Task: estimate the transition-state theory on r2SCAN+rVV10 result for the reaction Hf(NO3)4 → Hf(NO3)3* + NO3* on wurtzite CoO(0001) with 5.7 bridging OH per nm² (a model of cobalt's native oxide) (1.40 nm² cell, gas at 10 Pa) (remark: this method missed its lab check on sticking probabilities; a lower path may exist; includes a rearrangement of the surface; the adsorbed molecule has a nearly broken bond).
Answer: Arrhenius activation energy of the reaction from the adsorbed state at 250 °C 0.75 eV, log10 of the pre-exponential factor for the reaction from the adsorbed state in s⁻¹ at 250 °C 11.2, log10 of the first-order rate constant for reaction of the adsorbed species, in s⁻¹, at 250 °C 4.0 and log10 of the gross forward rate per site in s⁻¹ at 250 °C, not corrected for the reverse reaction 3.7

Task: estimate the transition-state theory on HSE06-D3(BJ)//r2SCAN+rVV10 result for the reaction [C4H9S]* + HfCp(OMe)3 → OMe* + [C4H9S]Hf(C5H5)(OMe)2 (HfCp(OMe)3 = (cyclopentadienyl)trimethoxohafnium) at a full inhibitor layer of butanethiol (bound by BuSH + OH* → C4H9S* + H2O; 3.3 per nm²) on a-HfO2 (6.7 OH/nm²) (1.19 nm² surface unit cell, gas-phase pressure of 10 Pa) (remark: not checked against measurements; from a constrained structure, not a true saddle; in the adsorbed product the ligand only bridges to the surface; one patch of a glass that a learned potential made; with estimated vibrations).
Answer: log10 of the net turnover frequency in s⁻¹ at 150 °C, neglecting competing reactions -2.9, log10 of the net turnover frequency in s⁻¹ at 250 °C, neglecting competing reactions -3.8 and log10 of the net turnover frequency in s⁻¹ at 350 °C, neglecting competing reactions -4.3